First-principles data

With r²SCAN+rVV10, we obtain for CuZn(110) on HfO2(110) (polar orthorhombic hafnia structure) (remark: this method failed a lab check: a work of adhesion's change between two substrates) a work of separation of 1.33 J/m², a work of adhesion (at most twice the metal's surface energy) of 1.33 J/m² and a contact angle of 100 degrees.
Calculations on RbMnF3 (111) covered by Ag3Sn (100) with r²SCAN+rVV10 (remark: this method failed a lab check: work of separation) yield a work of separation of 0.55 J/m².
Calculations on ThTe (110) covered by LiGa (111) with r²SCAN+rVV10 yield a work of separation of 1.23 J/m², a shortest distance across of 2.61 Å and a contact potential of 0.58 eV.
Calculations on RbTbSe2 (10-14) covered by TaNi3 (010) with r²SCAN+rVV10 (remark: this method failed a lab check: work of separation) yield a work of separation of 1.92 J/m².
Calculations on P4/nmm CaHI(001) on P-3m1 BaMg2As2(0001) with r²SCAN+rVV10 yield a work of separation of 0.28 J/m², a shortest distance across of 3.16 Å and an interface dipole of -0.53 eV.
With r²SCAN+rVV10, we obtain for SrHfO3 (101) covered by Ag5SbS4 (010) a work of separation of 0.56 J/m², a shortest distance across of 2.06 Å and an interface dipole of 2.88 eV.
Calculations on YPtSb (110) covered by PtAl (110) with r²SCAN+rVV10 (remark: this method failed a lab check: work of separation) yield a work of separation of 2.67 J/m².
With r²SCAN+rVV10, we obtain for Bi4Se3 (0001) covered by LuRh2 (100) a work of separation of 2.16 J/m², a shortest distance across of 2.52 Å and a contact potential of -1.58 eV.